{"formula": "antimony triselenide (Sb2Se3)", "sg": "Pnma, No. 62", "case": "sheet, 2 layers", "xc": "PBEsol+D3", "electron affinity [eV]": 4.29, "expt.": "Sb2Se3 (Pnma): electron affinity 4.15 eV"}
{"formula": "Mn3Fe3Co2", "sg": "P-4m2", "case": "V substituting for Mn (next to 4 Fe and 4 Mn), 1 in 12", "xc": "SevenNet-l3i5 (machine-learned potential)", "substitution energy [eV]": -0.31}
{"formula": "ordered Hg0.5Zn0.5S(11-20) surface", "sg": "P3m1, No. 156", "case": "7.9 Å film", "xc": "PBEsol+D3(BJ)", "remark": "doubtful: it includes the strain energy of another functional's geometry", "surface energy [J/m²]": 0.50}
{"formula": "Ti4Fe8SnC3", "sg": "Pm-3m", "xc": "r²SCAN", "bulk modulus [GPa]": 242}